Within r2SCAN+SOC, HfZnIn (P63/mmc) is found to have a volume per atom of 19 Å^3/atom.